Simulation summary

Formula; Space group; Theory; Calculated direct gap Eg,dir [eV]
AuCuGa2O4; #187; PBEsol; 1.377